Q: What does PBEsol ΔSCF on r2SCAN+rVV10 geometries give for a surface Mo atom (bonded to 2 O, H and 10 Mo; 1.1 Å below the adsorbate-free surface's top heavy atom; one of 2 alike) beside reacted AsH3 (split into AsH (on Mo) and 2 × H (on Mo)) on 0.5 ML O(3-fold hollow)/Mo(110)-(2×1) (coverage 0.89 per nm²) (remark: its lab check passed, but had no case like this; other products may be lower)?
A: The Mo 3d5/2 core-level binding energy relative to EF (calibrated against one experimental peak) is 228.28 eV and the Mo 3d5/2 chemical shift referenced to the substrate's own Mo 3d5/2 line is 0.38 eV.